Formula; Symmetry; Method; Hole effective mass (harmonic mean over directions) [m0]
Ti2SiGeO8; Immm, orthorhombic; WC; 1.652